DFT results

Ca2CrWO6 (space group P21/c) / r²SCAN / site magnetic moment (max.): 2.19 Bohr magnetons / Js: 0.21 T / magnitude of the spin polarization at the Fermi level: 100 % / energy advantage of parallel spin alignment over the best alternative arrangement: 44 meV per magnetic atom